Calculated properties

hydroxylated monoclinic ZrO2(-111), with 4.5 bridging OH per nm², inhibitor layer of aniline (bound by aniline + OH* → C6H6N* + H2O), 1.33 nm² cell / rev-vdW-DF2//r2SCAN+rVV10 (remark: r2SCAN+rVV10 missed its lab check on layers' densities and losses) / saturation coverage, until sites run out or further molecules gain over 0.5 eV less than the first: 3.0 molecules per nm²
formation of Br⁻ and neutral InBr2(thf) by DEA to InBr3(thf) in the gas phase, thf: tetrahydrofuran / ωB97M-V//ωB97X-D3(BJ) (remark: not checked against measurements) / thermodynamic threshold energy at 0 K: 0.16 eV
bare (0001) surface of α-Al2O3, O atom (bonded to C and Si; one of 3 alike) of intact adsorbed Si(OEt)4, coverage 0.73 × 10¹⁴ cm⁻² / r2SCAN ΔSCF on r2SCAN+rVV10 geometries (remark: its lab check passed, but had no case like this) / O 1s core-electron binding energy (CEBE) from the adsorbate-free substrate's vacuum level on a scale anchored to one measured line: 538.03 eV / O 1s CLS relative to the substrate component: 2.69 eV / O 1s initial-state shift vs. the substrate line: 2.04 eV / ΔBE_final(O 1s) vs. substrate peak: 0.65 eV
amorphous 1:3:2 indium-gallium-zinc oxide, In atom (neighbours O at 2.09, 2.11, 2.16, 2.16, 2.24 and 2.32 Å; nearest metal Ga at 2.91 Å), pristine structure from quench run 3 / HSE06 ΔSCF on r2SCAN geometries (remark: not checked against measurements; a learned potential made the glass) / In 3d core-level shift (CLS) from the mean In binding energy in the pristine film: -0.23 eV
Ti2N (dititanium nitride) (space group P42/mnm, no. 136), substitutional Ni on the Ti site (Ni_Ti), element-rich limits at μ_i = μ_i(pure element) or where a vacancy formation energy reaches zero, other compounds neglected / optB86b-vdW on r2SCAN geometries (remark: not checked against measurements) / heat of solution of bulk nickel at the Ti-rich limit: 2.51 eV / heat of solution of bulk nickel at the N-rich limit: 0.33 eV
Al/Ir-terminated IrAl(110) with adsorbed cyclo-CH2CH2CH2CH2CH / rev-vdW-DF2 / minimum bond length from adsorbed-species carbon to surface iridium: 2.17 Å / largest C-C bond length inside the adsorbate: 1.56 Å
Al3Sc (scandium trialuminide) (space group Pm-3m, no. 221), Au solute, element-rich limits at μ_i = μ_i(pure element) or where a vacancy formation energy reaches zero, other compounds neglected / DFT-r2SCAN (remark: this method missed its lab check) / activation energy for Al-vacancy-mediated diffusion at equilibrium under Al-rich conditions, referenced to the most stable site: 2.68 eV / Sc-rich equilibrium activation enthalpy of diffusion via V_Al, with its most stable site as the zero of energy: 2.03 eV
gaseous MoOCl(OMe)⁻, doublet, anion of: chloro(methoxo)oxomolybdenum / PBE0-D3(BJ)//ωB97X-D3(BJ) / relative electronic energy of the quartet state (doublet = 0): 0.15 eV
α-quartz GeO2 (space group P3121), Zn on Ge's site / DFT-r2SCAN (remark: the spin is unsure) / no. of unpaired electrons for defect charge 0: 2 / no. of unpaired electrons for defect charge -1: 1 / no. of unpaired electrons for defect charge -2: 0.0
ordered Hf0.5Zr0.5O2 (space group Pc, no. 7), F–H defect pair (F_O–H_i), polar orthorhombic, layer-by-layer Hf/Zr ordering on (001), defect charge 0, O site (nearest neighbors: 2 Zr at 2.04–2.16 Å, 1 Hf at 2.13 Å) / DFT-r2SCAN (remark: such values missed their lab check) / initial-state ΔBE(O 1s) vs. defect-free crystal (single atom at r = 2.4 Å from defect center): 0.19 eV / ΔE_B(O 1s) relative to the perfect crystal (initial state, mean of 2 atoms 2.7 Å from the defect centre): 0.15 eV / ΔE_B(O 1s) relative to the perfect crystal (initial state, mean of 2 atoms 2.8 Å from the defect centre): 0.05 eV / initial-state ΔBE(O 1s) vs. defect-free crystal (single atom at r = 3.0 Å from defect center): -0.20 eV / initial-state O 1s BE shift vs. pristine bulk (one atom at 3.2 Å from the defect center, lower-valued of 2 distinct environments there): -0.08 eV / initial-state chemical shift of the oxygen 1s binding energy, referenced to the perfect lattice, for the atom with the higher value of 2 distinct kinds lying 3.2 Å from the centre of the defect: 0.07 eV
CH2CH(a) → C2H2(a) + H(a) on the Ru(10-15) facet / RPBE//rev-vdW-DF2 (remark: not checked against measurements) / energy of reaction with all species adsorbed separately: -0.60 eV
9-cation-layer unsupported (100) slab of anatase TiO2 (space group I41/amd), clean surface / one-shot HSE06 on r2SCAN+rVV10 orbitals and geometries (remark: not checked against measurements; these methods wrongly put other TiO2 phases below rutile) / energy relative to bulk rutile (P42/mnm): 86.9 meV per cation / energy of the parent bulk crystal relative to bulk rutile (P42/mnm): -90.5 meV per cation